Crystal, Space group, Case, Method, Remark, Result
"loss of one F atom from adsorbed BF3 to the Mo(110) surface, leaving BF2* and F*", -, -, harmonic transition-state theory on optB88-vdW//rev-vdW-DF2, the same calculation in rev-vdW-DF2 missed its lab check on barriers, "log10 of the forward rate constant in s⁻¹ (200 °C) 9.4; log10 of the forward rate constant in s⁻¹ (300 °C) 10.1; log10 of the forward rate constant in s⁻¹ (400 °C) 10.5; log10 of the backward rate constant in s⁻¹ (300 °C, per site at unit coverages) 9.4; log10 of the reaction probability per collision from the gas (300 °C) -0.7"
the reaction 1/2 [CoCl2]2(g) + 6 SiH3Cl(g) → CoSi2(s) + 4 SiCl2(g) + 9 H2(g), -, -, ωB97M-V with measured sublimation enthalpies and rev-vdW-DF2's formation energy of the solid, this method missed its lab check, reaction enthalpy at 298 K 2.02 eV
beta-silicon nitride, -, "Si_i center, total magnetic moment 0 μB for q = -2 and 1 μB for q = -3", HSE06 hybrid DFT, such values missed their lab check, "relaxation energy (charge -2, from the geometry of charge -3) 1.40 eV; relaxation energy (charge -3, from the geometry of charge -2) 1.80 eV"
pristine iridium (111) substrate, -, "surface Ir atom (bonded to 9 Ir, and to 2 C of the adsorbate; level with the adsorbate-free surface's top heavy atom; one of 3 alike) beside reacted Ru(EtCp)2 (split into C14H17Ru (on Ir) and H (on Ir)), surface coverage 0.98 nm⁻²", r²SCAN ΔSCF on r²SCAN+rVV10 geometries, "its lab check passed, but had no case like this; other products may be lower", "core-level Ir 4f7/2 binding energy (from the Fermi level, calibrated to one measured line) 60.64 eV; core-level Ir 4f7/2 binding-energy shift (relative to the substrate's own line) -0.17 eV; initial-state part of the Ir 4f7/2 shift (relative to the substrate's own line) -0.30 eV; final-state (screening) part of the Ir 4f7/2 shift (relative to the substrate's own line) 0.13 eV"
gas-phase electron-impact dissociative ionization BiF2 + e⁻ → F⁺ + BiF + 2e⁻, -, -, B2GP-PLYP-D3(BJ)//ωB97X-D3(BJ), not checked against measurements, thermochemical threshold energy at 0 K 21.15 eV
γ-InSe, R3m, interstitial Cl, HSE06 hybrid DFT, -, "distance from the Cl atom to its nearest neighbour, In (charge +1) 2.48 Å; distance from the Cl atom to its nearest neighbour, In (charge -1) 2.80 Å"
α-quartz silica, P3_221, "nearest-neighbor Ga_Si–C_O pair, q = 0, S = 1/2, approximately C1 symmetry", DD-PBE0 on HSE06 geometries, -, net spin on all the C atoms 0.78 electrons; net spin on all the Ga atoms 0.00 electrons; net spin on all the O atoms 0.18 electrons; net spin on all the Si atoms 0.04 electrons
H3PO4-induced splitting of Ge(OH)2F-OGe(OH)3 (GeO2 model cluster) at its Ge–O bond under aqueous conditions, -, "associative attack at 1 molar etchant, with 3 more water molecules included explicitly", LC-ωPBE-D3(BJ)/SMD//B3LYP-D4, this method missed its lab check, Gibbs energy of the product complex relative to the separated reactants (25 °C) 23.7 kJ/mol
the gas-phase dissociative ionization e⁻ + SiH(NHtBu) → SiH⁺ + NHtBu + 2 e⁻, -, -, r²SCAN-D4//ωB97X-D3(BJ), not checked against measurements, thermochemical threshold energy at 0 K 12.34 eV
hydroxylated α-Al2O3(0001) surface (15.3 bridging OH nm⁻²), -, "reaction O-H* + InMe3 → O-InMe2* + CH4 (first ligand exchange), 1.37 nm² supercell", transition-state theory on RPBE//r²SCAN+rVV10, r2SCAN+rVV10 missed its lab check on barriers, "log10 of the rate of crossing the barrier in s⁻¹ (from the gas at 1 Torr, per free site, 100 °C) -17.4; log10 of the rate of crossing the barrier in s⁻¹ (from the gas at 1 Torr, per free site, 200 °C) -13.9; log10 of the rate of crossing the barrier in s⁻¹ (from the gas at 1 Torr, per free site, 300 °C) -11.6; log10 of the rate of crossing the barrier in s⁻¹ (from the gas at 1 Torr, per free site, 400 °C) -10.0"
gaseous AlH2(SiMe3), -, name: dihydrido(trimethylsilyl)aluminium, PBE0-D3(BJ)//ωB97X-D3(BJ), not checked against measurements, vertical ionization energy 8.60 eV; adiabatic ionization energy 7.76 eV; vertical electron affinity 0.50 eV; adiabatic electron affinity 0.73 eV; anion vertical detachment energy 1.27 eV
gas-phase protolysis MoH2Cp2 + HI → MoHCp2I + H2, -, -, r²SCAN-D4//ωB97X-D3(BJ), the same calculation in ωB97M-V missed its lab check on transition metals' reaction enthalpies, reaction enthalpy at 298 K -73.8 kJ/mol